Calculations on Ca6Ni16Si7 in R3m with DFT (r2SCAN) yield a shear modulus G of 50 GPa and an elastic modulus (E) of 133 GPa.

Calculations on Y3BiO6 in R-3 with DFT (r2SCAN) yield a bulk modulus of 141 GPa.